{"formula": "diamond cubic Si", "case": "H–Sn defect pair (H_i–Sn_Si), charge 0, spin 1/2, about C3v symmetry, nucleus: Si with 4 Si at 2.34 to 2.37 Å and 1 H at 2.49 Å, 5.85 Å from the atom with the most spin, mean of 3 alike", "xc": "r²SCAN on HSE06 geometries", "remark": "this charge is never the stable one; sensitive to the k-mesh", "net spin on the atom (in its Voronoi cell) [electrons]": 0.022}
{"formula": "4H-SiC", "sg": "P63mc", "case": "O–As defect pair (OC–AsSi), 4H polytype, charge +2, spin 1/2, on the hexagonal site of C and the quasi-cubic site of Si, about Cs symmetry, nucleus: Si with 4 C at 1.87 to 1.89 Å, 2.98 Å from the atom with the most spin", "xc": "HSE", "net spin on the atom (in its Voronoi cell) [electrons]": 0.023, "net s spin on the atom (in its PAW sphere) [electrons]": 0.002, "net p spin on the atom (in its PAW sphere) [electrons]": 0.007, "net d spin on the atom (in its PAW sphere) [electrons]": 0.006}
{"formula": "monoclinic HfO2", "case": "H–Sn defect pair (H_i–Sn_Hf), charge 0, spin 1/2, about C1 symmetry, nucleus: Sn with 6 O at 2.05 to 2.34 Å, part of the defect and with the most spin", "xc": "DD-PBE0 on HSE06 geometries", "remark": "this charge is never the stable one", "net spin on the atom (in its Voronoi cell) [electrons]": 0.410}
{"formula": "beta-Si3N4", "sg": "P63/m", "case": "P–C defect pair (PSi–CN), charge +1, spin 1/2, on the N site with 3 Si at a mean 1.73 Å, about Cs symmetry, nucleus: P with 3 N at 1.66 Å and 1 C at 1.74 Å, part of the defect, 1.74 Å from the atom with the most spin", "xc": "DD-PBE0 on HSE06 geometries", "net spin on the atom (in its Voronoi cell) [electrons]": 0.029}
{"formula": "α-quartz SiO2", "sg": "P3221", "case": "N on O's site next to P on Si's site, charge +1, spin 1/2, about C1 symmetry, nucleus: Si with 3 O at 1.60 Å and 1 N at 1.75 Å, 1.75 Å from the atom with the most spin", "xc": "DD-PBE0 on HSE06 geometries", "net spin on the atom (in its Voronoi cell) [electrons]": 0.000}